{"formula": "GaSe", "sg": "Pnnm", "xc": "vdW-DF-cx", "formation energy [eV/atom]": -0.47, "experiment": "GaSe (phase not stated): formation enthalpy -38 kcal/mol (298 K)"}